Computed values

hydroxylated m-ZrO$_{2}$(-111) at a bridging OH coverage of 4.5 nm⁻², surface Zr atom (bonded to 6 O, and to Cl of the adsorbate; 1.7 Å below the adsorbate-free surface's top heavy atom; one of 2 alike) beside intact adsorbed SiCl4, surface coverage 0.75 nm⁻² by HSE06 ΔSCF on r2SCAN+rVV10 geometries (remark: its lab check passed, but had no case like this; partly dissociated, with a bond stretched by over 18%; its calibration, in a metal, may not carry over; a bond of the surface opens; less sure for a transition metal in a compound) → Zr 3d5/2 core-level binding energy (CLBE, from the surface's pre-adsorption vacuum level, aligned to one measured peak) 186.32 eV